According to DD-r²SCAN, interstitial Ta in monoclinic HfO2 (P21/c) (net spin 0 μB at charge +1 and 1 μB at charge 0) has a transition level above valence band (+1/0) of 5.10 eV and a transition level below conduction band (+1/0) of 1.48 eV.
According to G0W0 from r²SCAN + r²SCAN relaxation energies, the point defect Gd_C in β-silicon carbide (remark: an unsure finite-size correction; not converged with the cell's size; not checked against measurements; 4f levels left out) has a transition level above valence band (+4/+3) of 0.24 eV and a transition level above valence band (+3/+2) of 1.08 eV.